DFT results

r²SCAN with HSE06 band edges run on HfZrO4 in Cmmm, Zn on Zr's site finished: maximum stable charge state = 3 e, lowest stable defect charge state = -2 e